Simulation summary

Co7Pt (Fm-3m), substitutional nickel on the cobalt site (next to 12 Co), substituted fraction x = 1/28
functional: r2SCAN meta-GGA
length of lattice vector a: 7.179 Å
mean distance between the dopant and its 12 nearest neighbours: 2.545 Å
per-atom volume change ΔV/V0: -0.066 %

ordered Mg0.5Hg0.5Te (Pmn21), substitutional silver on the mercury site, substituted fraction x = 1/8
functional: r2SCAN meta-GGA
length of lattice vector a: 4.601 Å
lattice parameter b: 9.168 Å
unit-cell edge length c: 6.513 Å
mean distance between the dopant and its 4 nearest neighbours: 2.774 Å
per-atom volume change ΔV/V0: -0.767 %

Ba2IrO6 (P63mc)
functional: r2SCAN meta-GGA
length of lattice vector a: 5.725 Å
unit-cell edge length c: 9.288 Å

ordered Hf0.5Ti0.5S1.5Se0.5 (P-1), substitutional zirconium on the hafnium site (site 1 of 2), substituted fraction x = 1/4
functional: r2SCAN+D3(BJ)
length of lattice vector a: 3.563 Å
lattice parameter b: 6.172 Å
unit-cell edge length c: 12.31 Å
mean distance between the dopant and its 6 nearest neighbours: 2.544 Å
per-atom volume change ΔV/V0: 0.230 %

MgIrZn (C2/m)
functional: r2SCAN meta-GGA
length of lattice vector a: 8.855 Å
lattice parameter b: 4.907 Å
unit-cell edge length c: 5.528 Å

ordered CaPd2Sn0.5Si1.5 (P-4m2), substitutional aluminum on the silicon site (5-fold site), substituted fraction x = 1/12
functional: r2SCAN meta-GGA
length of lattice vector a: 4.235 Å
unit-cell edge length c: 10.41 Å
mean distance between the dopant and its 5 nearest neighbours: 2.508 Å
per-atom volume change ΔV/V0: 0.552 %

Zr3TiO8 (P-43m), N substituting for O (4-fold site), 12.5% N
functional: r2SCAN meta-GGA
length of lattice vector a: 5.099 Å
average distance from the dopant site to its nearest neighbor: 1.892 Å
per-atom volume change ΔV/V0: 1.251 %

ordered Sn0.375Ge0.625Se0.25Te0.75 (Cm)
functional: r2SCAN meta-GGA
length of lattice vector a: 7.859 Å
lattice parameter b: 4.238 Å
unit-cell edge length c: 27.79 Å

famatinite-type Cu3AsSe4, substitutional ruthenium on the copper site (site 2 of 2), substituted fraction x = 1/12
functional: r2SCAN meta-GGA
length of lattice vector a: 5.566 Å
unit-cell edge length c: 11.21 Å
mean distance between the dopant and its 4 nearest neighbours: 2.335 Å
per-atom volume change ΔV/V0: 1.431 %

Yb3Cu4Si4 (C2/m)
functional: r2SCAN meta-GGA
length of lattice vector a: 7.720 Å
lattice parameter b: 13.48 Å
unit-cell edge length c: 4.117 Å

Cd2GeAs4 (Pnma), Al substituting for As (3-fold site), 1 in 16
functional: r2SCAN meta-GGA
length of lattice vector a: 7.240 Å
lattice parameter b: 7.565 Å
unit-cell edge length c: 12.86 Å
mean distance between the dopant and its 3 nearest neighbours: 2.378 Å
per-atom volume change ΔV/V0: 1.419 %

Au5Ag2Cu (C2/m)
functional: r2SCAN meta-GGA
length of lattice vector a: 5.720 Å
lattice parameter b: 5.720 Å
unit-cell edge length c: 8.669 Å